Calculated properties

Within r2SCAN+rVV10, BaAgSb(10-10) covered by HfB2(10-11) (remark: this method failed a lab check: work of separation) is found to have an ideal work of separation (W_sep) of 1.21 J/m². Within r2SCAN+rVV10, CoSi2(111) covered by Sn(100) is found to have an ideal work of separation (W_sep) of 1.67 J/m², a minimum atom–atom distance between film and substrate of 2.69 Å and a ΔΦ (Sn relative to CoSi2) of -1.10 eV.